Relaxed structures from a DFT study of interstitial Li at the threading mixed (a+c) dislocation in AlN (P63mc)

They can include metastable forms and reference structures, such as a clean host or a free molecule. Learned potentials proposed many of the starting structures, and made any amorphous part.

The defect in the dipole's cell (Al336LiN336, charge -2, net moment 1 μB), relaxed in r2SCAN:
673
Lattice="18.421 -18.8895 1.8583 18.7425 18.8895 -2.6399 0 0 9.9566" pbc="T T T"
N 21.316 8.979 -1.511
N 22.909 11.647 -1.516
Al 27.478 7.23 -1.382
N 19.851 11.695 -1.388
N 16.722 11.758 -1.436
Al 25.937 9.844 -1.246
Al 13.471 9.997 -1.216
N 18.585 14.421 -1.154
N 21.619 14.37 -1.23
Al 24.435 7.193 -1.068
N 15.527 14.522 -1.123
Al 26.069 4.554 -1.039
Al 15.095 7.234 -1.023
Al 22.879 9.863 -0.978
Al 24.472 12.513 -0.988
Al 18.25 7.227 -0.888
Al 21.364 7.199 -0.905
Al 16.646 9.94 -0.937
Al 19.787 9.896 -0.871
Al 15.16 12.7 -0.87
N 20.447 17.104 -0.907
Al 27.901 1.988 -0.816
Al 16.819 4.534 -0.813
Al 19.947 4.525 -0.78
Al 23.031 4.511 -0.849
Al 21.423 12.566 -0.782
N 17.384 17.18 -0.845
Al 24.831 1.835 -0.704
Al 18.321 12.609 -0.737
Al 34.524 1.051 -0.579
Al 31.374 1.178 -0.646
Al 18.659 1.831 -0.597
Al 21.746 1.821 -0.627
Al 29.537 -0.573 -0.516
Al 20.147 15.29 -0.501
Al 17.108 15.353 -0.441
N 31.917 4.719 -0.23
Al 18.962 18.025 -0.19
Al 28.419 -3.549 -0.143
Al 9.443 0.46 -0.069
Al 33.409 3.702 -0.054
N 7.088 4.404 -0.021
Al 6.564 0.78 0.072
Al 3.512 0.87 0.098
Al 13.168 -3.679 0.243
Al 30.243 -6.121 0.286
N 8.814 7.073 0.261
Al 5.427 3.534 0.397
N 28.973 4.644 0.366
N 10.368 9.865 0.358
N 10.369 4.266 0.461
N 27.437 7.24 0.5
Al 8.618 3.435 0.596
N 11.955 7.115 0.61
N 25.899 9.872 0.639
Al 11.761 -6.379 0.727
N 8.731 -4.676 0.658
Al 30.565 3.883 0.733
Al 7.178 6.197 0.679
N 13.508 9.962 0.706
N 7.178 -7.287 0.817
N 26.057 4.539 0.843
N 24.415 7.198 0.82
N 13.667 4.42 0.943
Al 29.017 6.388 0.932
N 15.116 7.211 0.891
N 22.856 9.88 0.915
N 24.424 12.555 0.9
Al 10.248 -9.03 1
Al 10.28 -3.88 1.026
N 23.038 4.501 1.044
Al 10.355 6.128 1.008
N 18.263 7.218 1.016
N 21.364 7.198 0.991
N 16.664 9.939 0.971
N 19.784 9.904 1.029
N 15.169 12.701 1.036
N 32.786 -1.471 1.097
N 27.931 1.925 1.075
N 16.84 4.509 1.095
N 19.962 4.511 1.121
Al 11.923 8.987 1.128
Al 27.471 8.992 1.068
N 21.391 12.594 1.115
Al 8.747 -6.425 1.228
N 5.853 -4.586 1.2
N 31.409 1.354 1.248
N 24.849 1.813 1.195
N 18.307 12.628 1.166
N 29.572 -0.61 1.344
N 34.535 1.086 1.325
N 12.492 1.621 1.32
N 15.589 1.775 1.3
N 18.678 1.812 1.305
N 21.764 1.805 1.273
Al 25.985 6.324 1.324
Al 13.5 11.823 1.281
N 26.627 -0.857 1.428
Al 27.64 3.718 1.4
Al 13.545 6.276 1.389
Al 24.411 8.97 1.392
Al 15.058 9.053 1.437
N 20.091 15.33 1.394
Al 32.596 -3.28 1.538
N 7.812 -1.975 1.517
N 20.481 -0.899 1.5
N 23.555 -0.9 1.463
Al 12.148 3.453 1.523
Al 22.926 6.297 1.549
N 17.042 15.386 1.453
N 4.762 -1.839 1.642
N 11.312 -1.33 1.635
N 14.332 -0.986 1.63
N 17.408 -0.907 1.552
Al 24.614 3.619 1.631
Al 16.699 6.334 1.584
Al 19.83 6.318 1.632
Al 18.213 9.026 1.591
Al 21.332 8.986 1.571
Al 22.921 11.642 1.574
Al 16.687 11.746 1.633
N 22.321 -14.394 1.721
N 19.196 -3.605 1.728
N 22.268 -3.614 1.68
N 25.361 -3.598 1.695
Al 15.307 3.598 1.701
Al 21.538 3.613 1.738
Al 19.838 11.687 1.691
N 18.912 18.068 1.706
N 19.213 -14.331 1.752
N 20.897 -6.318 1.843
N 24.006 -6.334 1.844
Al 7.406 -3.755 1.758
N 28.513 -3.53 1.773
Al 34.367 -0.728 1.77
Al 31.343 -0.539 1.836
N 9.414 0.49 1.793
Al 26.46 0.973 1.83
Al 18.435 3.626 1.761
N 33.393 3.779 1.815
N 16.154 -14.268 1.921
N 24.059 -11.753 1.909
N 20.918 -11.691 1.871
N 22.517 -9.032 1.902
N 16.146 -3.625 1.857
Al 20.257 0.914 1.949
Al 23.35 0.914 1.901
Al 29.549 1.304 1.882
Al 18.527 14.4 1.925
Al 21.59 14.353 1.856
Al 15.386 14.507 1.925
Al 18.858 -17.96 2.003
N 17.826 -11.644 1.989
N 25.654 -9.058 1.991
N 19.407 -8.994 1.951
N 17.817 -6.302 1.952
N 27.142 -6.305 1.953
Al 4.436 -3.647 2.024
N 6.572 0.818 1.962
Al 14.114 0.846 2.001
N 3.53 0.899 1.997
Al 17.176 0.91 1.975
N 16.332 -8.972 2.14
N 13.141 -3.754 2.108
Al 22.057 -1.799 2.138
Al 25.145 -1.774 2.117
Al 28.25 -1.692 2.091
Al 33.03 2 2.071
Al 20.73 -15.296 2.24
N 14.763 -6.338 2.191
N 30.335 -6.216 2.218
Al 18.983 -1.795 2.185
Al 11.172 0.53 2.176
Al 17.337 17.148 2.241
Al 20.405 17.081 2.17
Al 17.669 -15.24 2.336
N 14.772 -11.591 2.273
Al 20.76 -4.509 2.341
Al 23.85 -4.51 2.327
Al 15.924 -1.816 2.274
Al 9.487 -1.475 2.343
Al 6.365 -1.017 2.304
N 5.449 3.567 2.304
Al 22.458 -12.624 2.421
Al 17.708 -4.502 2.44
Al 26.98 -4.46 2.392
Al 12.888 -1.966 2.4
Al 3.28 -0.922 2.384
Al 19.362 -12.58 2.466
Al 20.959 -9.909 2.499
Al 24.074 -9.945 2.518
N 13.259 -8.973 2.47
Al 19.375 -7.203 2.509
Al 22.464 -7.223 2.451
Al 25.593 -7.222 2.512
N 8.636 3.44 2.489
N 30.432 3.69 2.506
Al 17.883 -9.882 2.626
N 11.71 -6.346 2.605
N 7.199 6.207 2.587
Al 16.306 -12.538 2.669
N 11.72 -11.6 2.699
Al 27.217 -9.968 2.685
Al 16.328 -7.201 2.696
Al 28.748 -7.157 2.709
Al 14.703 -4.551 2.656
Al 30.162 -4.378 2.717
Al 8.196 1.6 2.656
Al 5.119 1.741 2.678
Al 2.041 1.804 2.701
N 10.151 -3.663 2.794
N 28.964 6.328 2.813
Al 14.834 -9.851 2.901
N 10.199 -9.002 2.881
Al 31.958 4.597 2.855
N 10.408 6.119 2.931
Al 13.288 -7.214 3.027
Al 7.088 4.369 3.043
N 11.961 8.954 3.047
N 27.425 8.959 2.951
Al 13.303 -12.465 3.085
N 8.691 -6.367 3.107
Al 11.704 -4.561 3.121
N 25.931 6.291 3.21
N 13.537 11.806 3.192
Al 11.782 -9.864 3.292
N 32.444 -3.29 3.331
N 27.539 3.642 3.268
N 13.578 6.251 3.3
Al 8.783 7.068 3.324
N 15.086 9.038 3.349
N 24.375 8.953 3.281
N 12.133 3.455 3.416
N 22.887 6.276 3.444
Al 10.333 9.867 3.429
Al 10.262 -7.26 3.474
N 24.548 3.583 3.523
Al 10.405 4.299 3.544
Al 29.133 4.56 3.506
N 16.701 6.315 3.491
N 19.809 6.301 3.533
N 18.219 9.022 3.495
N 21.316 8.98 3.467
N 22.908 11.648 3.463
N 16.72 11.761 3.545
N 7.303 -3.667 3.622
N 34.301 -0.715 3.646
N 15.288 3.572 3.608
N 21.491 3.584 3.638
Al 27.496 7.204 3.595
N 19.848 11.7 3.591
N 31.342 -0.534 3.701
N 26.388 0.931 3.733
N 29.47 1.219 3.744
N 18.403 3.599 3.665
Al 11.937 7.137 3.671
Al 25.943 9.836 3.732
N 21.607 14.373 3.748
Al 8.85 -4.634 3.778
N 20.21 0.881 3.85
N 23.291 0.88 3.802
Al 13.476 9.984 3.771
N 18.551 14.429 3.822
N 15.429 14.534 3.833
N 18.877 -17.932 3.906
Al 7.226 -7.272 3.917
N 4.365 -3.599 3.914
N 14.088 0.808 3.896
N 17.14 0.874 3.874
N 33.021 2.049 3.938
Al 26.082 4.55 3.939
Al 24.441 7.19 3.911
N 22.009 -1.831 4.038
N 25.095 -1.807 4.017
N 28.202 -1.723 3.99
Al 13.643 4.469 4.005
Al 15.097 7.23 3.957
Al 16.646 9.94 4.04
Al 22.881 9.862 4
Al 24.474 12.511 3.99
N 20.748 -15.269 4.142
N 18.936 -1.83 4.083
N 11.153 0.556 4.05
Al 23.035 4.512 4.129
Al 18.25 7.227 4.09
Al 21.366 7.199 4.073
Al 19.788 9.897 4.106
Al 15.155 12.698 4.106
N 20.431 17.109 4.07
N 17.352 17.193 4.141
N 17.675 -15.208 4.229
N 20.714 -4.535 4.238
N 23.794 -4.54 4.226
N 15.88 -1.858 4.17
Al 32.693 -1.638 4.183
N 9.43 -1.371 4.242
N 6.308 -0.961 4.206
Al 27.878 1.974 4.193
Al 16.82 4.533 4.165
Al 19.947 4.525 4.198
Al 18.317 12.613 4.242
Al 21.422 12.567 4.197
N 22.465 -12.605 4.323
Al 5.861 -4.607 4.3
N 17.657 -4.534 4.332
N 26.876 -4.497 4.284
N 12.868 -2.023 4.277
N 3.226 -0.873 4.282
Al 31.346 1.275 4.295
Al 24.825 1.835 4.274
N 19.359 -12.56 4.361
N 20.945 -9.905 4.397
N 24.072 -9.948 4.423
N 19.341 -7.215 4.404
N 22.439 -7.237 4.352
N 25.575 -7.248 4.421
Al 29.594 -0.584 4.408
Al 34.485 1.015 4.407
Al 12.493 1.691 4.39
Al 15.574 1.808 4.375
Al 18.659 1.831 4.381
Al 21.744 1.821 4.351
N 17.856 -9.875 4.517
N 14.635 -4.589 4.539
N 29.881 -4.542 4.5
Al 23.539 -0.881 4.542
Al 26.616 -0.829 4.503
N 8.146 1.664 4.547
Al 20.131 15.293 4.473
Al 17.056 15.361 4.522
Al 17.389 -17.013 4.636
N 16.29 -12.512 4.554
N 27.225 -10.001 4.599
N 28.724 -7.251 4.616
N 16.278 -7.218 4.584
Al 7.754 -2.047 4.618
Al 17.394 -0.884 4.63
Al 20.465 -0.882 4.578
N 1.999 1.847 4.601
N 5.08 1.788 4.576
Al 4.723 -1.868 4.721
Al 11.283 -1.209 4.731
Al 14.32 -0.943 4.707
N 31.852 4.672 4.716
Al 19.243 -14.368 4.838
Al 22.338 -14.422 4.796
N 14.789 -9.863 4.786
Al 19.184 -3.591 4.809
Al 22.246 -3.601 4.756
Al 25.32 -3.583 4.765
Al 28.422 -3.533 4.833
Al 18.942 18.026 4.79
N 13.227 -7.244 4.91
Al 20.892 -6.309 4.921
Al 23.993 -6.321 4.916
Al 16.146 -3.602 4.944
Al 9.442 0.46 4.91
Al 33.389 3.708 4.924
Al 16.203 -14.312 5.014
N 13.249 -12.498 4.956
Al 24.053 -11.761 4.979
Al 20.93 -11.704 4.951
Al 19.417 -8.994 5.033
Al 22.513 -9.028 4.977
Al 17.822 -6.294 5.037
Al 27.128 -6.28 5.014
N 11.617 -4.643 4.987
N 7.086 4.403 4.957
Al 17.855 -11.663 5.075
Al 25.638 -9.051 5.057
Al 6.561 0.78 5.051
Al 3.505 0.87 5.078
N 11.733 -9.892 5.173
Al 16.354 -8.98 5.231
Al 13.167 -3.681 5.222
N 8.812 7.069 5.24
Al 14.783 -6.324 5.287
Al 30.246 -6.191 5.273
N 10.359 9.856 5.341
Al 14.816 -11.633 5.376
N 10.203 -7.294 5.353
Al 5.424 3.534 5.375
N 10.369 4.265 5.44
N 29.046 4.551 5.369
N 27.453 7.212 5.47
Al 13.299 -8.996 5.565
N 8.729 -4.68 5.637
Al 8.616 3.435 5.574
N 11.955 7.115 5.589
N 25.906 9.861 5.616
Al 11.761 -6.384 5.706
Al 7.176 6.195 5.658
N 13.509 9.968 5.691
Al 11.784 -11.646 5.806
N 7.18 -7.293 5.797
N 26.073 4.526 5.821
N 24.424 7.191 5.799
Al 30.62 3.673 5.851
N 13.667 4.421 5.922
Al 29.035 6.327 5.893
N 15.116 7.212 5.871
N 16.665 9.939 5.948
N 22.861 9.876 5.892
N 24.429 12.549 5.877
Al 10.254 -9.039 5.981
Al 10.279 -3.885 6.003
N 23.042 4.5 6.022
Al 10.355 6.128 5.986
N 18.264 7.217 5.994
N 21.367 7.196 5.969
Al 27.478 8.97 6.041
N 19.787 9.9 6.006
N 15.179 12.723 6.019
N 32.724 -1.554 6.064
N 31.225 1.813 6.07
N 27.929 1.884 6.086
N 16.84 4.509 6.074
N 19.963 4.511 6.099
Al 11.922 8.989 6.106
N 18.317 12.623 6.147
N 21.398 12.591 6.094
Al 8.748 -6.429 6.207
N 5.849 -4.587 6.179
N 24.841 1.811 6.174
N 29.577 -0.631 6.304
N 34.458 1.099 6.304
N 12.491 1.621 6.298
N 15.588 1.775 6.278
N 18.677 1.812 6.283
N 21.761 1.805 6.251
Al 25.996 6.312 6.301
Al 13.485 11.847 6.255
N 23.543 -0.899 6.44
N 26.598 -0.853 6.4
Al 27.658 3.687 6.377
Al 13.545 6.276 6.368
Al 24.417 8.964 6.369
Al 15.057 9.056 6.415
N 20.124 15.331 6.368
N 17.134 15.392 6.413
N 17.346 -16.976 6.531
N 7.809 -1.976 6.495
N 17.406 -0.907 6.53
N 20.476 -0.899 6.478
Al 12.147 3.453 6.501
Al 22.93 6.295 6.526
Al 21.335 8.983 6.549
Al 32.454 -3.382 6.615
N 4.755 -1.838 6.62
N 11.312 -1.329 6.613
N 14.332 -0.986 6.609
Al 24.619 3.618 6.608
Al 16.7 6.334 6.563
Al 19.831 6.318 6.61
Al 18.214 9.025 6.568
Al 22.927 11.638 6.551
Al 16.691 11.744 6.609
N 22.317 -14.396 6.7
N 19.205 -14.336 6.732
Al 7.405 -3.757 6.735
N 19.191 -3.606 6.706
N 22.254 -3.615 6.657
N 25.32 -3.601 6.669
N 28.358 -3.508 6.718
Al 34.289 -0.735 6.708
Al 15.307 3.598 6.679
Al 18.435 3.626 6.739
Al 21.54 3.613 6.716
Al 19.845 11.679 6.669
N 18.943 18.076 6.685
N 20.915 -11.693 6.85
N 20.893 -6.32 6.821
N 23.999 -6.337 6.823
N 16.144 -3.626 6.835
N 9.413 0.489 6.772
Al 26.444 0.969 6.814
Al 29.584 1.209 6.832
N 33.37 3.82 6.809
Al 21.611 14.349 6.834
N 16.145 -14.268 6.899
N 24.056 -11.755 6.887
N 19.404 -8.995 6.929
N 22.514 -9.034 6.88
N 17.814 -6.305 6.93
N 27.129 -6.306 6.933
N 6.568 0.817 6.94
Al 20.255 0.914 6.928
Al 23.344 0.915 6.88
Al 18.58 14.394 6.899
Al 15.532 14.525 6.936
Al 18.846 -17.967 6.987
N 17.821 -11.646 6.966
N 25.651 -9.063 6.968
Al 4.431 -3.648 7.001
Al 31.137 -1.273 6.976
Al 14.113 0.846 6.979
N 3.521 0.899 6.975
Al 17.175 0.91 6.953
Al 32.932 2.041 7.023
N 16.326 -8.978 7.119
N 13.14 -3.755 7.087
Al 22.049 -1.8 7.116
Al 25.124 -1.779 7.092
Al 28.186 -1.687 7.056
Al 20.426 17.08 7.147
Al 20.725 -15.298 7.219
N 14.76 -6.34 7.17
N 30.301 -6.262 7.17
Al 18.98 -1.796 7.163
Al 11.171 0.53 7.154
Al 17.381 17.153 7.198
Al 17.655 -15.249 7.313
N 14.758 -11.607 7.257
Al 20.752 -4.51 7.32
Al 23.826 -4.514 7.305
Al 15.922 -1.817 7.252
Al 9.487 -1.477 7.32
Al 6.362 -1.018 7.282
N 5.446 3.567 7.282
Al 19.358 -12.583 7.444
Al 22.455 -12.626 7.4
N 13.254 -8.978 7.447
Al 22.459 -7.226 7.429
Al 17.705 -4.504 7.419
Al 26.911 -4.466 7.372
Al 29.986 -4.355 7.404
Al 12.887 -1.966 7.378
Al 3.273 -0.922 7.361
Al 20.956 -9.911 7.478
Al 24.071 -9.948 7.495
Al 19.372 -7.205 7.487
Al 25.585 -7.229 7.486
N 8.634 3.44 7.466
Al 16.302 -12.54 7.649
Al 17.88 -9.884 7.604
N 11.709 -6.348 7.583
Al 14.701 -4.552 7.635
Al 8.194 1.6 7.634
N 30.424 3.826 7.64
N 7.199 6.208 7.566
N 11.717 -11.611 7.68
Al 27.211 -9.974 7.665
Al 16.325 -7.205 7.674
Al 28.735 -7.168 7.693
Al 5.114 1.741 7.656
Al 2.029 1.804 7.679
N 10.152 -3.664 7.771
N 28.935 6.383 7.773
Al 14.826 -9.861 7.879
N 10.201 -9.009 7.86
Al 31.962 4.679 7.862
N 10.408 6.121 7.909
N 27.416 8.975 7.926
Al 13.281 -12.514 8.05
Al 13.286 -7.218 8.005
Al 7.087 4.369 8.021
N 11.96 8.96 8.023
N 8.694 -6.371 8.084
Al 11.705 -4.563 8.099
N 27.524 3.648 8.243
N 25.927 6.295 8.191
N 13.524 11.834 8.17
Al 11.78 -9.876 8.273
N 13.577 6.253 8.278
Al 8.784 7.071 8.302
N 15.083 9.045 8.327
N 24.373 8.955 8.259
N 32.734 -3.15 8.426
N 12.133 3.457 8.394
N 22.884 6.275 8.422
Al 10.337 9.878 8.405
Al 10.262 -7.265 8.452
N 24.543 3.581 8.501
Al 10.405 4.301 8.522
Al 29.061 4.646 8.469
N 16.699 6.317 8.469
N 19.808 6.3 8.511
N 18.218 9.022 8.473
N 7.308 -3.669 8.599
N 34.389 -0.641 8.594
N 15.288 3.573 8.586
N 18.402 3.6 8.643
N 21.489 3.583 8.616
Al 11.937 7.141 8.649
N 31.308 -0.674 8.731
N 26.402 0.931 8.717
N 29.522 1.212 8.731
Al 8.853 -4.637 8.755
N 20.211 0.881 8.829
N 23.295 0.88 8.782
N 18.853 -17.93 8.888
Al 7.231 -7.28 8.893
N 4.379 -3.601 8.89
N 14.088 0.808 8.874
N 17.14 0.875 8.852
N 32.991 2.026 8.919
N 22.008 -1.831 9.017
N 25.091 -1.808 8.996
N 28.189 -1.725 8.964
N 11.154 0.557 9.028
Al 13.642 4.471 8.982
N 20.742 -15.269 9.12
N 15.88 -1.856 9.148
N 18.937 -1.829 9.061
N 17.661 -15.208 9.204
N 20.714 -4.535 9.217
N 23.793 -4.54 9.208
Al 32.883 -1.514 9.186
N 9.432 -1.373 9.22
N 6.314 -0.962 9.183
N 19.358 -12.561 9.339
N 22.464 -12.606 9.301
N 22.438 -7.238 9.331
Al 5.87 -4.611 9.276
N 17.658 -4.532 9.31
N 26.87 -4.5 9.279
N 29.859 -4.522 9.292
N 12.869 -2.022 9.255
N 3.239 -0.873 9.259
N 20.945 -9.905 9.376
N 24.072 -9.949 9.401
N 25.572 -7.252 9.397
N 19.341 -7.214 9.382
Li 31.107 -3.206 9.352
Al 12.494 1.692 9.368
Al 15.574 1.808 9.353
N 16.293 -12.503 9.535
N 17.859 -9.872 9.495
N 14.636 -4.586 9.517
Al 23.537 -0.881 9.522
Al 26.606 -0.83 9.491
N 8.148 1.665 9.525
Al 17.35 -17.014 9.603
N 27.226 -9.996 9.579
N 16.28 -7.212 9.561
N 28.73 -7.227 9.607
Al 7.758 -2.049 9.595
Al 17.395 -0.883 9.609
Al 20.465 -0.882 9.557
N 5.084 1.789 9.554
N 2.008 1.85 9.577
Al 22.246 -3.6 9.737
Al 4.733 -1.87 9.698
Al 11.284 -1.208 9.709
Al 14.321 -0.942 9.685
Al 19.236 -14.37 9.813
Al 22.335 -14.423 9.774
N 14.793 -9.845 9.762
Al 19.185 -3.59 9.788
Al 25.316 -3.581 9.752
N 13.252 -12.452 9.928
Al 20.93 -11.705 9.929
N 13.228 -7.237 9.888
Al 20.892 -6.308 9.9
Al 23.991 -6.322 9.895
Al 16.147 -3.601 9.922
Al 16.199 -14.302 9.992
Al 24.052 -11.761 9.957
Al 25.637 -9.052 10.038
Al 19.419 -8.993 10.011
Al 22.513 -9.029 9.955
Al 17.824 -6.291 10.015
Al 27.116 -6.287 9.997
N 11.616 -4.639 9.966
Al 17.859 -11.659 10.054
N 11.731 -9.874 10.153
Al 16.358 -8.972 10.208
Al 14.822 -11.611 10.345
N 10.202 -7.287 10.331
Al 14.784 -6.32 10.264
Al 13.301 -8.988 10.542
Al 11.772 -11.627 10.773
N 17.363 -16.955 11.501
